Simulation summary

| formula | space group | system | method | remark | result |
|---|---|---|---|---|---|
| MoW₆ | I4/mmm, No. 139 | (1 0 0)-oriented surface, 6.3 Å film | DFT (r2SCAN) | doubtful: the cells may differ in a second way, such as a distortion that only some of them made, so their differences needn't come from the stated change | work function 4.03 eV |
| NbOBrI₂ | C2, No. 5 | tin dopant on a niobium site, 16.7% Sn | DD-r2SCANH | doubtful: differences from other cells or methods may come from unequal k-meshes, smearings or other settings | theoretical widest gap near the Fermi level 1.357 eV |